First-principles data

r2SCAN+D3(BJ)-ATM gives Ta₂V₅ in I4/mmm (on the lattice of Ta2Nb5) a D(E) averaged from about 0.2 eV below to about 0.2 eV above EF of 1.835 states/eV per atom.
GGA-PBEsol gives Pt₂AgB in R3m a heat of formation of -0.09 eV atom⁻¹.
HSE gives Mg₂Pd₃Sb in P3̄m1 (+1.2% biaxial strain in the (0001) plane) a computed band gap of 0.00 eV.
GGA-PBEsol gives LuGaB₂O₆ in R3̄ a K0 of 177 GPa.
r²SCAN predicts that Ta₃Ir₅ in Amm2 (at 12 GPa) has an average volume per atom of 14.8 Å³/atom.
PET-OMAD-S (machine-learned potential) gives ScHf₂Pt₃ in P4/mmm a lowest optical-branch frequency at the BZ center (negative for an imaginary mode) of 43.59 1/cm.
GGA-PBEsol gives CdSc₂ZrO in P4/mmm (on the lattice of MgSc2ZrO) (remark: without LO-TO splitting) a highest-frequency Γ mode without LO–TO splitting of 473 1/cm.
MS2 gives AuAgCuZn in F4̄3m a D(E) averaged from about 0.2 eV below to about 0.2 eV above EF of 0.276 states/eV per atom and a mean Fermi velocity ⟨vF⟩ of 12.70 10⁵ m/s.
PET-OMAD-S+D3(BJ) (machine-learned potential) gives Ba₂SSe in R3̄m (-0.8% uniaxial strain along [0001]) an average volume per atom of 32.2 Å³/atom.
HSE predicts that MgAl₂Se₄ in I4̄2m (+1.5% biaxial strain in the (001) plane) has a computed smallest valence-to-conduction band gap at the same k-point of 3.052 eV, a strain-induced change in total energy of 2.855 meV per atom and a direction-averaged in-plane stress σip (positive for tension) of 1.176 GPa.
GGA-PBEsol predicts that MgZn₃O₄ in P4̄m2 (+1% biaxial strain in the (001) plane) has an average volume per atom of 11.9 Å³/atom.
PET-MAD-S 1.6 (machine-learned potential) gives K₄SeSO₆ in P3m1 (-3% biaxial strain in the (0001) plane) a strain-induced change in total energy of 7.012 meV per atom and a direction-averaged in-plane stress σip (positive for tension) of -2.071 GPa.
HSE predicts that TiNbZn₂ in P4/mmm (+1% uniaxial strain along [100]) has a lowest optical-branch frequency at the BZ center (negative for an imaginary mode) of 159.4 1/cm.
DFT-LDA gives Sr₂PtAgN in P4/mmm an average volume per atom of 21.2 Å³/atom.
r2SCAN+D3(BJ) predicts that SiGe₃N₄O₂ in P1 (remark: doubtful: it includes the strain energy of another functional's geometry) has a ΔE_mix vs. Cmc21 Si₂N₂O and Cmc21 Ge₂N₂O of 1.670 meV per atom.
HSE predicts that L10 NiFe in P4/mmm (+3% uniaxial strain along [100], other dimensions held) (remark: doubtful) has a strain-induced change in total energy of 10.34 meV per atom.